DD-r2SCAN run on alpha-quartz SiO2 [P3221], S on O's site next to a vacancy of O, net spin 1 μB at charge +1 and 0 μB at charge 0, in a metastable form at charge +1 (remark: one charge is never the lowest (negative U); such values missed their lab check) finished: Eem^vert (e⁻ capture, initial q = +1) = 6.10 eV, E_abs for electron photoemission to the conduction band from q = 0 (vertical) = 8.41 eV, vertical optical emission energy, defect to valence band, charge 0 before capture = 2.17 eV, E_abs for hole photoemission to the valence band from q = +1 (vertical) = 4.48 eV
DD-PBE0 on HSE06 geometries run on zirconium orthosilicate [#141], silicon vacancy (V_Si), charge -1, spin 1/2, about C1 symmetry (remark: the state is in doubt) finished: combined contribution of all oxygen atoms to the net spin magnetisation = 1.00 electrons, combined contribution of all silicon atoms to the net spin magnetisation = 0.00 electrons, combined contribution of all zirconium atoms to the net spin magnetisation = 0.00 electrons
B2GP-PLYP-D3(BJ)//ωB97X-D3(BJ) run on gas-phase negative ion formation via e⁻ + SeCl(NH₂) → Se(NH₂) + Cl⁻ (remark: not checked against measurements) finished: thermochemical threshold at 0 K = -1.03 eV
ωB97M-V//r2SCAN+rVV10 run on Si(100)-(2×1) with two H per dimer, one on each dimer atom, reaction BuPO3H2 → O2P(OH)Bu* + H* (by O-H scission, opening one of the surface's Si-Si bonds; BuPO3H2 = butylphosphonic acid), 1.18 nm² cell (remark: not checked against measurements) finished: ΔE, separated reactants → adsorbed products = -1.30 eV